Calculated properties

## gas-phase ion-pair formation e⁻ + IrCp(thf) → IrCp⁻ + THF⁺ + e⁻, thf: tetrahydrofuran
PBE0-D3(BJ)//ωB97X-D3(BJ) results
remark: not checked against measurements; a ground state's spin is unsure
E_th (thermochemical, 0 K): 9.13 eV

## baddeleyite-type HfO₂, carbon interstitial, net spin 1 μB at charge -3 and 0 μB at charge -4, in a metastable form at charge -4
HISS results
remark: one charge is never the lowest (negative U); the same atoms are lower as another defect; such values missed their lab check
reorganization energy in charge state -3, from the optimized geometry of charge state -4: 1.68 eV
mean number of phonons emitted (Huang–Rhys factor) on relaxing in charge state -3 from the charge -4 geometry: 83
ħΩ (charge -3, -3/-4 configuration coordinate): 17 meV
reorganization energy in charge state -4, from the optimized geometry of charge state -3: 1.38 eV
mean number of phonons emitted (Huang–Rhys factor) on relaxing in charge state -4 from the charge -3 geometry: 72
ħΩ (charge -4, -3/-4 configuration coordinate): 16 meV

## a-InGaZnO₄ surface, OH coverage 6.9 nm⁻², etch step *Ga + *OH + HF(g) + H2O(g) → *Ga-F + H2O(g) + H2O(g) (HF turning OH into H2O, with H2O as the proton's relay, with its F going to Ga), 1.16 nm² cell
r²SCAN+rVV10 results
remark: not checked against measurements; one patch of a glass that a learned potential made; the surface is metastable, as it has a lower form
E_coads of both molecules before reaction (negative if bound): -1.73 eV
reaction energy from the separated reactants to the separated products: -0.34 eV
lowest reaction energy found among the sites, separated reactants to separated products: -0.39 eV
reaction energy from the separated reactants to the adsorbed products, before desorption: -1.86 eV
desorption energy (E_des) of both product molecules: 1.52 eV

## Ta(NH)Br₄* → Ta(NH)Br₃* + Br* on the N-terminated ε-TaN(101̄1) surface
rev-vdW-DF2 results
remark: this method puts whole depositions too far uphill
reaction energy for separately adsorbed reactants and products: -1.14 eV

## Ru in place of one W atom 3.1 Å below the W(100) surface
RPBE on rescaled rev-vdW-DF2 geometries results
remark: the same calculation in rev-vdW-DF2 missed its lab check on pure metals
substitutional energy of Ru at the W site (μ_Ru and μ_W from the pure solids): 0.75 eV
seg. energy (ref. like site at depth 4.6 Å, negative favors this site): 0.18 eV

## *Sc(C₂H₅)I₂ + *H → *ScI₂ + *C₂H₆ on the mixed Al/Sc-terminated Al₃Sc(111) surface
optB88-vdW//rev-vdW-DF2 results
remark: this method puts whole depositions too far uphill
reaction energy for separately adsorbed reactants and products: 0.12 eV

## gas-phase reaction GeMe4 + HF → GeMe3F + CH4
CCSD(T)//PBE0-D3(BJ) results
remark: not checked against measurements; the barrier from the reactants' complex may be much higher
Δ‡H (one step, 298 K, from separated reactants): 158.1 kJ/mol

## RhCl(PF₃)₂(ads) → Rh(PF₃)₂(ads) + Cl(ads) on the Rh(111) surface
rev-vdW-DF2 results
remark: this method missed its lab check; it probably has a faster way to split
reaction barrier measured from the adsorbed reactant: 0.07 eV
transition-state energy referenced to the vapour-phase reactant: -3.25 eV

## β-Si₃N₄ (P6₃/m), pair made of a vacant nitrogen site and silicon-site aluminum, charge +1, spin 1/2, on the N site with 3 Si at a mean 1.73 Å, about Cs symmetry, nucleus: Si with 3 N at 1.69 Å, with the most spin, mean of 2 alike
DD-PBE0 on HSE06 geometries results
remark: this charge is never the stable one; the isotropic part lacks core polarization
isotropic part of the ²⁹Si hyperfine tensor: -143 MHz
b(²⁹Si) (A∥ = a + 2b): -19.4 MHz

## amorphous SiO₂ surface bearing 4.1 OH groups per nm², reaction O-H* + MoCl5 → O-MoCl4* + HCl at a full inhibitor layer of benzotriazole (bound by benzotriazole + OH* → C6H4N3* + H2O; 2.1 per nm²), 1.45 nm² cell
r²SCAN+rVV10 results
remark: one patch of a glass that a learned potential made; the slab has a lower form
Bader charge of the reacting Mo atom at the transition state: 2.20 e
Bader charge of the reacting Cl atom at the transition state: -0.49 e

## ScNi2Ga (Fm-3m)
r²SCAN with spin–orbit coupling results
remark: not checked against measurements
Fermi surface area (both spin channels included): 34.9 Å⁻²
average carrier speed at the Fermi level: 5.14 ×10⁵ m/s
density of states at the Fermi level: 0.577 states/(eV atom)

## 4H-SiC, carbon-site bismuth, on the 2b site with 4 Si neighbours at a mean 1.88 Å
G0W0@r²SCAN + r²SCAN relaxation energies results
remark: spin-orbit coupling matters here, and is left out; the host's gap may be too narrow; not converged with the cell's size; not checked against measurements
ε(2+/+) − E_v: 0.12 eV

## gas-phase dissociative ionization e⁻ + Mo(NtBu)2 → Mo(NtBu)⁺ + NtBu + 2 e⁻
PBE0-D3(BJ)//ωB97X-D3(BJ) results
remark: not checked against measurements; a ground state's spin is unsure
E_th (thermochemical, 0 K): 10.45 eV

## amorphous 1:3:2 indium-gallium-zinc oxide, O atom (neighbours Ga at 1.82 Å (which has 3 O), Ga at 1.83 Å (4 O); 2.67 Å from the defect) at an O vacancy (charge +1; the missing O was bonded to 2 Ga and 1 Zn; nearest metals Ga at 1.6 Å, Ga at 1.9 Å, Zn at 2.1 Å, Zn at 3.8 Å and Ga at 3.8 Å)
DFT-r2SCAN results
remark: a learned potential made the glass; this form is never the stable one in HSE06
l = 0 component of the spin population in the atom's PAW augmentation sphere: 0.005 electrons
atomic p spin population (PAW sphere): 0.077 electrons

## single Mo atom on freestanding pristine monolayer WS₂ in the 1H phase
r²SCAN+rVV10 results
remark: not checked against measurements; assumes that the spin changes freely
out-of-plane migration barrier through the layer from the landing site: 3.12 eV

## Ir(111), with a quarter layer of O in fcc hollows (2×2), surface Ir atom (bonded to O and 9 Ir, and to Mg of the adsorbate; 1.3 Å below the adsorbate-free surface's top heavy atom) beside intact adsorbed MgCp2, coverage 0.98 per nm²
r²SCAN+rVV10 results
remark: partly dissociated, with a bond stretched by over 18%
r(Ir-O): 2.14 angstrom
d_min(Ir–Ir): 2.63 angstrom
max. Ir-Ir bond distance: 2.84 angstrom
iridium–magnesium bond distance to the adsorbate: 2.64 angstrom

## Si(111), with one H on each top Si atom, etch step (*Si)3SiBr + Br2(g) → (*Si)2SiBr2 + *SiBr (Br2 breaking the Si-Si back bond), 1.15 nm² cell
HSE06-D3(BJ)//r²SCAN+rVV10 results
remark: r2SCAN+rVV10 missed its lab check on barriers; a lower path may exist
ΔE‡ relative to the adsorbed reactants: 1.45 eV
ΔE‡ measured from the separated reactants: 1.10 eV
ΔE‡_rev (from an intermediate): 0.37 eV
overall energy barrier (largest rise from any state to a later one): 1.45 eV

## dissociation step MoO(HCl)(NH₂)(ad) → MoO(NH₂)(ad) + HCl(ad) on β-Mo₂N(001) with mixed Mo/N termination
r²SCAN+rVV10//rev-vdW-DF2 results
remark: the same calculation in rev-vdW-DF2 missed its lab check; only an estimate, as no saddle converged; the top lies below the separated reactants or products
reaction barrier measured from the adsorbed reactant: -0.20 eV

## Al2O3 on Si(001), Si dangling bond (backed by three Si) (charge -1; 0.2 Å into the Si from the interface; nearest its centre are Si at 0.0 Å, Si at 2.4 Å and Si at 2.4 Å) in a stack
PBEsol on HSE06 geometries results
remark: atoms' shifts narrowly missed their lab check; one small model of the interface
mean initial-state Si 2p core-electron binding energy shift (ΔCEBE) induced by the defect on 2 atoms lying 4.0 Å from its centre: -0.34 eV
defect-induced initial-state O 1s core-level shift for one atom 4.0 Å from the defect center: -0.22 eV
defect-induced initial-state O 1s core-level shift for one atom 4.1 Å from the defect center: -0.32 eV
mean initial-state Si 2p core-electron binding energy shift (ΔCEBE) induced by the defect on 2 atoms lying 4.2 Å from its centre: -0.29 eV
defect-induced initial-state O 1s core-level shift for one atom 4.3 Å from the defect center: -0.30 eV
defect-induced initial-state Al 2p core-level shift for one atom 4.3 Å from the defect center: -0.20 eV

## the reactant complex of the gas-phase ligand exchange MoO2Cl2 + Al(N(CH3)2)3 → MoO2(N(CH3)2)Cl + Al(N(CH3)2)2Cl, singlet
PBE0-D3(BJ)//ωB97X-D3(BJ) results
remark: not checked against measurements
relative enthalpy ΔH at 298 K (isolated reactants taken as zero): -134.5 kJ/mol

## erbium-doped tetragonal ZrO₂ (space group P42/nmc) with Er on 6.25% of its cation sites and compensating vacancies on 1.56% of its O sites, stress-free, one quasi-random Zr30Er2O63 cell
HSE06 on r²SCAN+rVV10 geometries results
remark: the same calculation in r2SCAN+rVV10 missed its lab check
ΔE relative to the polar Pca2_1 phase: 4.9 meV per formula unit

## Ru growth on the Ru(0001) surface by thermal ALD with sequential pulses of Ru(MeCp)2 and then N₂O, doses: 10 Pa for 2 s then 100 Pa for 10 s, with 5 s purges
a mean-field microkinetic model on r²SCAN+rVV10//rev-vdW-DF2 (worse than guessing on published processes) results
remark: this model missed its lab check; the model has no sink for the precursor's carbon, so any that stays limits growth
lower limit of the ALD temperature window (scanned from 50 to 400 °C): 350 °C

## GaN(0001)–Al₂SiO₅ interface structure, N atom (bonded to 1 Si at 1.89 Å and 3 Ga at 1.93 to 2.01 Å; 0.8 Å into the GaN from the interface at the N face (000-1) of GaN) in a stack
HSE06 ΔSCF results
remark: atoms' shifts narrowly missed their lab check; one small model of the interface
N 1s core-electron binding energy shift (ΔCEBE), with the GaN interior average set to zero: 0.27 eV

## short-circuited SrRuO₃/PbTiO₃/SrRuO₃ (001) capacitor with a tetragonal P4mm film and SrO-terminated electrodes, 25 cation planes thick, ending in TiO2, cubic perovskite SrRuO3 strained to fit the film, abrupt single-domain model, at the interface that the polarization points away from
r²SCAN+rVV10 results
remark: not checked against measurements
areal density of contacts between titanium in the film and strontium in the electrode: 26.6 per nm²
min. contact length (film Ti to electrode Sr): 3.36 angstrom
⟨d⟩ of Ti(film)–Sr(electrode) contacts: 3.36 angstrom
areal density of contacts between lead in the film and strontium in the electrode: 6.6 per nm²
min. contact length (film Pb to electrode Sr): 4.04 angstrom
⟨d⟩ of Pb(film)–Sr(electrode) contacts: 4.04 angstrom

## cleavage of the Si–Ge bond by HF in water for the SiH₂(OH)-GeH₃ cluster model of SiGe, 3 further explicit waters, etchant at 1 mol/L, associative path
LC-ωPBE-D3(BJ)/SMD//B3LYP-D4 results
remark: this method missed its lab check; in ωB97M-V/SMD it lies below a neighboring minimum, so is no barrier from that side
ΔG_TS1 vs. isolated reactants (Si–F bond making plus 2 H transfers, T = 25 °C): 53.0 kJ/mol
relative free energy of TS3 (2 H transfers, 25 °C, isolated reactants = 0): 65.3 kJ/mol

## CaMgSi₂O₆ in the amorphous state, reaction Mg-O + H2O → Mg-OH + H-O of one molecule with one Mg-O bond, at one 1.91 Å bond picked as typical, with the attacked Mg bonded to 4 O, and the leaving O to 1 Si, 1 Mg and 1 Ca at angles of 98° and 142° to the bond
rev-vdW-DF2 on r²SCAN+rVV10 geometries results
remark: barely checked against measurements; a learned potential made the glass; other bonds change too; probably about 0.2 eV too low, to judge by coupled cluster on molecules; the search is unsure in glasses with a metal; includes the molecule's move from another atom, where it may react more easily; the attacked bond doesn't fully break
barrier height from the molecule's lowest-energy configuration adjacent to the bond: 1.10 eV

## first transition state in the aqueous cleavage of the Si-Si bond of Si(SiH3)2(OH)-SiH3 (a cluster model of silicon) by HF with HCl, 3 further explicit waters, etchant at 1 mol/L, its parts already together, associative path; at this point: Si-F forms and 2 H transfers
B3LYP-D4/C-PCM results
length of the Si–Si bond to the leaving group: 2.441 angstrom
imaginary frequency magnitude: 328 cm^-1
forming Si–F bond distance: 1.923 angstrom
∠(incoming group···central atom–leaving group): 177 deg

## 3C-GaP, pair made of a vacant gallium site and phosphorus-site oxygen, in its lowest form at each charge
DD-r²SCAN results
remark: not checked against measurements
V_rel (q = 0): -20.5 Å3
rate of change of formation energy with (001) in-plane biaxial tensile strain at charge 0: 133 meV/%
dE_f/dε for uniaxial stress ∥ [110] (ε > 0 in tension, q = 0, min. over orientations): 11 meV/%
rate of change of the formation energy with uniaxial-stress tensile strain along [110], q = 0, highest value over orientations: 119 meV/%

## Ga dangling bond (backed by three N) with added H near the interface of SiO2 on the polar faces of Al0.25Ga0.75N, 0.5 Å into the Al0.25Ga0.75N from interface 1, the metal face, (0001), of Al0.25Ga0.75N against SiO2
HISS results
remark: one site in one model; a lower structure may be missing; the passivant doesn't stay bonded at the defect; the defect moves or rebonds away from this site; not checked against measurements
defect passivation energy with a reservoir of H₂ molecules and a mid-gap Fermi level in Al₀.₂₅Ga₀.₇₅N (negative for an exothermic reaction): -0.03 eV

## the reaction NH3* → NH2* + H* on Mo(110) precovered with 2.3 (Cp) per nm², 1.75 nm² cell
rev-vdW-DF2 results
remark: this method missed its lab check on clean surfaces' barriers; the clean surface's cell may differ in width
coverage-induced shift of the transition-state energy from its clean-surface value, both relative to the gas phase: 0.16 eV

## the reaction CH3C(CH2)OH* → CH2C(CH2)OH* + H* on Cu(111)
optB88-vdW//rev-vdW-DF2 results
remark: the same calculation in rev-vdW-DF2 missed its lab check
reaction barrier measured from the adsorbed reactant: 1.26 eV
transition-state energy referenced to the vapour-phase reactant: 0.58 eV

## tetragonal rutile SnO₂, tin-site cerium, with the pure elements as reservoirs
rev-vdW-DF2 with HSE06 band edges results
remark: not checked against measurements
formation energy ΔE_f with the Fermi level at the center of the bandgap: -3.76 eV
defect charge state q (E_F at midgap): 0.00 e